{"formula": "C5 Ti4 W1", "sg": "R-3m", "case": "biaxial ε∥ = -2.25%, (0001) plane", "xc": "DFT-PBEsol", "theoretical Eg [eV]": 0.0}
{"formula": "HfTa2C3", "sg": "P-3m1", "case": "-1.5% uniaxial strain along [1-100]", "xc": "DFT-r2SCAN", "N(E) within ~0.2 eV of EF [states/eV per atom]": 0.271}
{"formula": "ordered Ga0.5Al0.5Te", "case": "isolated sheet, biaxial strain ε∥ = +1.6%", "xc": "DFT-r2SCAN", "theoretical Eg [eV]": 2.1}
{"formula": "Bi1 Sb1 Se1 Te2", "sg": "Cm", "case": "biaxial ε∥ = -1%, (001) plane", "xc": "PBE+D3(BJ)", "lattice parameter a [Å]": 19.72, "b lattice parameter [Å]": 4.206, "unit cell dimension c [Å]": 7.404, "crystallographic density Dx [g/cm^3]": 7.249, "average nearest-neighbor distance [Å]": 2.938, "shortest center-to-vertex distance in the Se coordination polyhedron [Å]": 2.814}
{"formula": "rock-salt GaAs", "sg": "Fm-3m", "xc": "DFT-PBE", "ΔEf [eV per atom]": 0.0, "lab value": "GaAs (zincblende, F-43m): formation enthalpy -74 kJ/mol"}
{"formula": "Co1 Ge4 Ni1 Pd2", "sg": "Pm", "case": "+0.75% strain applied along the [001] axis", "xc": "LAK", "N(E) within ~0.2 eV of EF [states/eV per atom]": 0.276}
{"formula": "Hf1 N5 Ti2 Zr2", "sg": "C2/m", "case": "biaxial ε∥ = -1%, (001) plane", "xc": "DFT-PBE", "atomic volume [Å^3/atom]": 11}
{"formula": "K1 Na1 O1", "sg": "F-43m", "case": "under 20 GPa", "xc": "HSE06@PBE", "theoretical Eg [eV]": 4.3}
{"formula": "TiWMoNi", "sg": "F-43m", "xc": "LAK", "N(E) within ~0.2 eV of EF [states/eV per atom]": 1.232, "Fermi-surface average of vF [10⁵ m/s]": 2.744}
{"formula": "lithium scandium tetrafluoride", "sg": "R-3m", "xc": "DFT-PBE", "remark": "doubtful", "harmonic average of the effective mass of holes over crystal directions [m₀]": 2.529}
{"formula": "DyMnB4", "sg": "Pbam", "xc": "DFT-PBE", "ΔEf [eV per atom]": -0.7}
{"formula": "Al1 As4 B1 Ga2", "sg": "Pm", "case": "-1.5% strain applied along the [100] axis", "xc": "PBEsol0", "theoretical Eg [eV]": 1.8}
{"formula": "ordered Ga0.6Al0.4Sb", "sg": "I-4m2", "xc": "AM05", "theoretical Eg [eV]": 0.5, "lab value": "Ga0.6Al0.4Sb (alloy, F-43m): band gap 1.16 eV (300 K, cast ingot, p-type 8.6e17 to 2.8e18 cm-3, optical)"}
{"formula": "As1 In3 P2", "sg": "P63mc", "xc": "DFT (LDA)", "atomic volume [Å^3/atom]": 26}
{"formula": "ordered In0.5Ga0.5P", "sg": "P3m1", "case": "biaxial ε∥ = -0.75%, (10-10) plane", "xc": "HSE06@PBE", "theoretical Eg [eV]": 1.3, "lab value": "unstrained In0.5Ga0.5P (alloy, F-43m): band gap 1.85 eV (direct)"}
{"formula": "Co1 Ga3", "sg": "P42/mnm", "case": "under uniaxial strain of -1.5% in the [001] direction, other dimensions fixed", "xc": "DFT-PBEsol", "remark": "doubtful: the average over energy may be far from the value at the Fermi level itself, and can even change the other way", "N(E) within ~0.4 eV of EF [states/eV per atom]": 0.323}
{"formula": "O5 Si1 W1", "sg": "Pm", "xc": "PET-OMat-S (machine-learned potential)", "atomic volume [Å^3/atom]": 14}
{"formula": "Ge3 N8 Si2 Sn1", "sg": "Pm", "case": "+0.8% strain applied along the [100] axis", "xc": "mBJ", "remark": "doubtful", "harmonic average of the effective mass of holes over crystal directions [m₀]": 2.056}
{"formula": "O6 Pb2 Ta1 Ti1", "sg": "P4/mmm", "case": "+1% strain applied along the [100] axis", "xc": "DFT-PBEsol", "N(E) within ~0.2 eV of EF [states/eV per atom]": 0.293, "electron spin polarization in an energy window around EF [%]": 16.27, "energy difference ΔE with respect to the unstrained lattice [meV/atom]": 1.029, "uniaxial stress (tension positive) [GPa]": 2.834}
{"formula": "ordered Cd0.5Zn0.5S", "sg": "P3m1", "case": "biaxial ε∥ = -3%, (0001) plane", "xc": "DFT-PBE", "remark": "doubtful", "low-frequency dielectric constant": 10}
{"formula": "Al3GaSb4", "sg": "P-43m", "xc": "DFT-PBEsol", "atomic volume [Å^3/atom]": 29}
{"formula": "AgAuRe2O8", "sg": "I-4", "xc": "DFT-r2SCAN", "theoretical smallest direct gap [eV]": 1.637}
{"formula": "Ag2 Al1 Cu2", "sg": "Immm", "case": "biaxial ε∥ = +2.4%, (100) plane", "xc": "EAM (force field)", "atomic volume [Å^3/atom]": 16}
{"formula": "AlSbO4", "sg": "P3121", "xc": "LAK", "CBM effective mass [m₀]": 0.46}
{"formula": "ordered Sc0.5In0.5N", "sg": "P3m1", "case": "biaxial ε∥ = +1.5%, (0001) plane", "xc": "GW (G0W0@PBE)", "theoretical smallest direct gap [eV]": 2.057}
{"formula": "As1 Ga1 Ni2", "sg": "Pmc21", "case": "biaxial ε∥ = +2%, (001) plane", "xc": "RPBE", "N(E) within ~0.2 eV of EF [states/eV per atom]": 0.381}
{"formula": "Ba1 Hf1 O6 Pb1 Zr1", "sg": "Pmmm", "case": "biaxial ε∥ = +1.5%, (001) plane", "xc": "DFT-PBEsol", "lattice parameter a [Å]": 4.215, "b lattice parameter [Å]": 5.804, "unit cell dimension c [Å]": 5.958, "crystallographic density Dx [g/cm^3]": 8.091, "average nearest-neighbor distance [Å]": 2.247, "shortest center-to-vertex distance in the Pb coordination polyhedron [Å]": 2.902}
{"formula": "Cl6 Mn1 Ni2", "case": "isolated sheet", "xc": "SCAN", "magnetization M [μB per atom]": 1.0}
{"formula": "L12 Fe3Ga", "sg": "Pm-3m", "case": "-2.4% strain applied along the [001] axis", "xc": "PET-OMat-S (machine-learned potential)", "lowest optical phonon frequency at Γ (imaginary shown as negative) [cm-1]": 177.0}
{"formula": "Fe1 Ga4 Tm1", "sg": "Cmcm", "xc": "DFT-PBE", "ΔEf [eV per atom]": -0.4}
{"formula": "Hf1 N2 V1", "sg": "P-6m2", "xc": "LDA+SOC", "theoretical Eg [eV]": 0.0}
{"formula": "super-tetragonal bismuth iron oxide", "xc": "PBE+U", "magnetization M [μB per atom]": 0.0, "lab value": "BiFeO3 (perovskite): saturation moment per atom 0.01 μB (in a saturating field, 5 K, weak ferromagnetism of canted antiferromagnet, epitaxial film, SQUID magnetometry)"}